First-principles data

MgSiS3, 2D sheet | DFT (r2SCAN) | mean density of states in a window of roughly ±0.2 eV centred on E_F 0.321 states/eV per atom
NiAgGa2 (space group Amm2, orthorhombic) | DFT (LDA) | mean density of states in a window of roughly ±0.2 eV centred on E_F 0.423 states/eV per atom | mean Fermi speed 6.928 10⁵ m/s
SnSSe (space group P63mc, hexagonal) | optB88-vdW | mean density of states in a window of roughly ±0.2 eV centred on E_F 0.432 states/eV per atom
CoAu2Ag (space group Pmm2, orthorhombic), under biaxial strain of +1% in the (001) plane | DFT (LDA) | mean density of states in a window of roughly ±0.2 eV centred on E_F 1.189 states/eV per atom | mean Fermi speed 2.518 10⁵ m/s | DOS spin polarization near E_F -73.04 % | highest spin moment of any atom 1.766 Bohr magnetons
TiNbN2 (space group P4/mmm, tetragonal) | DFT (LDA) | mean density of states in a window of roughly ±0.2 eV centred on E_F 0.455 states/eV per atom | mean Fermi speed 7.820 10⁵ m/s
Co6PdNi (space group Pm, monoclinic), under biaxial strain of -3% in the (001) plane | DFT-PBEsol | mean density of states in a window of roughly ±0.2 eV centred on E_F 1.075 states/eV per atom | DOS spin polarization near E_F -71.64 % | highest spin moment of any atom 1.645 Bohr magnetons | average in-plane stress (σ_xx + σ_yy)/2 (tensile > 0) -17.76 GPa
ZrSnTe4, 2D sheet, +0.8% in-plane biaxial strain | DFT (LDA) (remark: doubtful) | mean density of states in a window of roughly ±0.2 eV centred on E_F 0.343 states/eV per atom
WGeSi (space group I4mm), -1.5% biaxial strain in the (001) plane | DFT-PBE | mean density of states in a window of roughly ±0.2 eV centred on E_F 0.186 states/eV per atom | mean Fermi speed 4.873 10⁵ m/s | total energy per atom referenced to zero strain 9.646 meV per atom | average in-plane stress (σ_xx + σ_yy)/2 (tensile > 0) -7.183 GPa
AuCdSb (space group F-43m, cubic) | revPBE+D3(BJ) | mean density of states in a window of roughly ±0.2 eV centred on E_F 0.302 states/eV per atom | mean Fermi speed 9.067 10⁵ m/s
TiTaWSi6 (space group P2, monoclinic) | DFT-PBEsol | mean density of states in a window of roughly ±0.2 eV centred on E_F 0.345 states/eV per atom
KVOS (space group Pmm2, orthorhombic), lattice parameters set to KVOSe values | DFT-PBEsol | mean density of states in a window of roughly ±0.2 eV centred on E_F 0.496 states/eV per atom | mean Fermi speed 2.105 10⁵ m/s | DOS spin polarization near E_F 100 % | highest spin moment of any atom 1.800 Bohr magnetons
TaPtS2Se2 (space group P-3m1), +0.5% biaxial strain in the (0001) plane | DFT (LDA) | mean density of states in a window of roughly ±0.2 eV centred on E_F 0.355 states/eV per atom
WRu2 (space group Fd-3m, cubic), lattice parameters set to NbRu2 values | rev-vdW-DF2 | mean density of states in a window of roughly ±0.2 eV centred on E_F 1.384 states/eV per atom
FeNiB2 (space group I-4m2), -1.2% biaxial strain in the (001) plane | DFT-PBE | mean density of states in a window of roughly ±0.2 eV centred on E_F 0.589 states/eV per atom | DOS spin polarization near E_F -28.81 % | highest spin moment of any atom 1.133 Bohr magnetons | total energy per atom referenced to zero strain 3.300 meV per atom | average in-plane stress (σ_xx + σ_yy)/2 (tensile > 0) -5.631 GPa
HfWN2 (space group P-6m2, hexagonal), under biaxial strain of +1% in the (10-10) plane | DFT (LDA) | mean density of states in a window of roughly ±0.2 eV centred on E_F 0.170 states/eV per atom | mean Fermi speed 2.904 10⁵ m/s | total energy per atom referenced to zero strain 4.625 meV per atom | average in-plane stress (σ_xx + σ_yy)/2 (tensile > 0) 6.901 GPa
Ag3Cu3Sn2 (space group Pm, monoclinic) | DFT-PBEsol | mean density of states in a window of roughly ±0.2 eV centred on E_F 0.248 states/eV per atom
Hg (space group P6/mmm, hexagonal), +1.6% uniaxial deformation along [0001] | DFT (LDA) (remark: doubtful) | mean density of states in a window of roughly ±0.2 eV centred on E_F 0.171 states/eV per atom
WPt (space group P4/mmm, tetragonal) | LAK | mean density of states in a window of roughly ±0.2 eV centred on E_F 0.729 states/eV per atom | mean Fermi speed 4.801 10⁵ m/s
Hf3Nb2N5 (space group R-3m, rhombohedral), at p = 3 GPa | DFT (r2SCAN) | mean density of states in a window of roughly ±0.2 eV centred on E_F 0.331 states/eV per atom
Ag2CoSn (space group Pmm2, orthorhombic) | DFT-PBE | mean density of states in a window of roughly ±0.2 eV centred on E_F 0.748 states/eV per atom | DOS spin polarization near E_F -56.12 % | highest spin moment of any atom 1.506 Bohr magnetons
AsSc3SeTe5 (space group Cm, monoclinic) | DFT (LDA) (remark: doubtful) | mean density of states in a window of roughly ±0.2 eV centred on E_F 0.248 states/eV per atom
VSnSe4, 2D sheet, +2% uniaxial strain along the shortest lattice vector | DFT (LDA) | mean density of states in a window of roughly ±0.2 eV centred on E_F 0.469 states/eV per atom
NbMoN2 (space group P-3m1, trigonal) | PW91 | mean density of states in a window of roughly ±0.2 eV centred on E_F 0.388 states/eV per atom
Cu2Ag5In3 (space group Pm, monoclinic), at p = 1.5 GPa | PBE+D3 | mean density of states in a window of roughly ±0.2 eV centred on E_F 0.326 states/eV per atom
Au2In (space group P63/mmc, hexagonal), at p = 10 GPa | DFT-PBE | mean density of states in a window of roughly ±0.2 eV centred on E_F 0.233 states/eV per atom
MnPtGa (space group P63/mmc, hexagonal), under biaxial strain of -2.4% in the (0001) plane | TPSS | mean density of states in a window of roughly ±0.2 eV centred on E_F 0.549 states/eV per atom | DOS spin polarization near E_F -36.48 % | highest spin moment of any atom 3.213 Bohr magnetons
SiC (space group P-6m2, hexagonal) | rev-vdW-DF2 | mean density of states in a window of roughly ±0.2 eV centred on E_F 0.285 states/eV per atom | mean Fermi speed 10.85 10⁵ m/s | ΔE relative to R3m 1380 meV per atom
Zr4PtZn (space group C2/m), +3% uniaxial strain along [100], other dimensions held | WC | mean density of states in a window of roughly ±0.2 eV centred on E_F 0.716 states/eV per atom
LaRu3Si2 (space group P6/mmm), +2% biaxial strain in the (10-10) plane | DFT-PBEsol | mean density of states in a window of roughly ±0.2 eV centred on E_F 0.982 states/eV per atom | total energy per atom referenced to zero strain 12.35 meV per atom | average in-plane stress (σ_xx + σ_yy)/2 (tensile > 0) 5.766 GPa
antiperovskite Sc3AlC | DFT (LDA) | mean density of states in a window of roughly ±0.2 eV centred on E_F 0.272 states/eV per atom
Pb2NiN2 (space group I4/mmm), at 4 GPa | DFT (LDA) | mean density of states in a window of roughly ±0.2 eV centred on E_F 0.809 states/eV per atom
ordered CdS0.5Se0.5 (space group P4/nmm, tetragonal) | DFT-PBE (remark: doubtful) | mean density of states in a window of roughly ±0.2 eV centred on E_F 0.091 states/eV per atom